DFT results

Calculations on Fe5PtNi6 [Immm] with LDA (VWN) yield a net moment of 1.4 μB/atom. Calculations on Zn2Hg2SeTe3 [Cm] with MACE-MPA-0 (machine-learned potential) (remark: without LO-TO splitting) yield a top optical phonon of 191 cm-1. With TASK, we obtain for AlSeCl [Pmmn] a theoretical smallest direct gap of 2.829 eV. With DFT-PBEsol, we obtain for LuSb2O4Cl [P4/mmm] an elastic constant C13 of 36.73 GPa, an elastic constant C33 of 105.9 GPa, an elastic constant C44 of 30.47 GPa, a Poisson's ratio (Hill average) of 0.267, a longitudinal speed of sound in a polycrystal of 4.638 km/s and a transverse speed of sound in a polycrystal of 2.615 km/s.